{"compound": "densified a-SiO2", "system": "one HF molecule, at one cell's bottleneck, in a ring of 10 Si and 10 O atoms, centred 2.1 Å from the nearest atom of the undisturbed glass, closest contact H to O 1.61 Å", "method": "r2SCAN+rVV10", "remark": "the glass is a bond-switching model", "jump length across the barrier [Å]": 4.1, "max net atomic shift over the hop (glass atoms only) [Å]": 0.2, "activation energy for that single hop out of the shallower well (coarser computational settings) [eV]": 0.45, "saddle-point energy of that single hop relative to its lower-energy endpoint (lower-precision settings) [eV]": 0.71}
{"compound": "porous organosilica glass (SiCOH) with Me/Si = 2/3 (simulation cell: Si27C18O45H54)", "system": "one HF molecule, at one cell's bottleneck, centred 2.25 Å from the nearest atom of the undisturbed glass, closest contact F to H 2.40 Å", "method": "r2SCAN+rVV10", "remark": "the glass is a bond-switching model; the top is approximate, as no saddle converged", "jump length across the barrier [Å]": 3.7, "max net atomic shift over the hop (glass atoms only) [Å]": 0.7, "activation energy for that single hop out of the shallower well (coarser computational settings) [eV]": 0.20, "saddle-point energy of that single hop relative to its lower-energy endpoint (lower-precision settings) [eV]": 0.26}
{"compound": "borophosphosilicate glass (Si28B6P4O75, B:P:Si = 3:2:14)", "system": "one Cl2 molecule, at one cell's bottleneck, in a ring of 11 Si, 2 B, 1 P and 14 O atoms, centred 1.82 Å from the nearest atom of the undisturbed glass, closest contact Cl to O 2.68 Å", "method": "r2SCAN+rVV10", "remark": "the glass is a bond-switching model", "jump length across the barrier [Å]": 3.9, "max net atomic shift over the hop (glass atoms only) [Å]": 0.8, "activation energy for that single hop out of the shallower well (coarser computational settings) [eV]": 0.69, "saddle-point energy of that single hop relative to its lower-energy endpoint (lower-precision settings) [eV]": 0.74}
{"compound": "hydrogenated amorphous silicon carbonitride (SiCN:H) with 39% H (modelled as Si36N22C28H54)", "system": "one CO2 molecule, at one cell's bottleneck, in a ring of 12 Si, 5 C and 7 N atoms, centred 1.79 Å from the nearest atom of the undisturbed glass, closest contact O to H 1.99 Å", "method": "r2SCAN+rVV10", "remark": "the glass is a bond-switching model; for the intact gas, which may also react with the glass", "jump length across the barrier [Å]": 4.4, "max net atomic shift over the hop (glass atoms only) [Å]": 0.8, "activation energy for that single hop out of the shallower well (coarser computational settings) [eV]": 0.18, "saddle-point energy of that single hop relative to its lower-energy endpoint (lower-precision settings) [eV]": 1.46}
{"compound": "phosphosilicate glass with one P to eight Si (modelled as Si32P4O74)", "system": "one triplet O2 molecule, at one cell's bottleneck, in a ring of 9 Si, 1 P and 10 O atoms, centred 2.18 Å from the nearest atom of the undisturbed glass, closest contact O to O 2.55 Å", "method": "r2SCAN+rVV10", "remark": "the glass is a bond-switching model; the search can miss sites where the gas takes an electron or reacts", "jump length across the barrier [Å]": 5.9, "max net atomic shift over the hop (glass atoms only) [Å]": 0.1, "activation energy for that single hop out of the shallower well (coarser computational settings) [eV]": 0.62, "saddle-point energy of that single hop relative to its lower-energy endpoint (lower-precision settings) [eV]": 0.82}